| Crystal | Space group | System | Functional | Remark | Result |
|---|---|---|---|---|---|
| LiVSe$_{2}$ | P$\bar{3}$m1, No. 164 | under an applied pressure of 4 GPa | WC | - | electronic density of states near the Fermi level (within about 0.2 eV) 0.991 states/eV per atom; mean Fermi velocity ⟨v$_{F}$⟩ 1.269 10⁵ m/s; spin polarisation in the vicinity of the Fermi level 91.02 %; maximum site-projected spin moment 1.808 Bohr magnetons |
| SnGe$_{4}$S$_{3}$Te$_{2}$ | R3m, No. 160 | - | hybrid DFT (HSE06) | - | theoretical E$_{g}$^dir 0.895 eV |
| MnRu$_{3}$Al$_{2}$ | P4/mmm, No. 123 | - | SevenNet-l3i5 (machine-learned potential) | not the ground state | modulus of rigidity (Hill average) 81.62 GPa; polycrystalline Young's modulus (Hill) 217.7 GPa; elastic stiffness constant C$_{11}$ 292.3 GPa; elastic stiffness constant C$_{12}$ 168.5 GPa; elastic stiffness constant C$_{13}$ 169.9 GPa; elastic stiffness constant C$_{33}$ 371.9 GPa |
| C14H6Mn2O6 | P-1 | - | PBEsol+DMFT | - | highest long-lived on-site d-electron moment in the paramagnetic (PM) phase 0.057 Bohr magnetons; largest instantaneous d-shell magnetic moment 1.642 Bohr magnetons |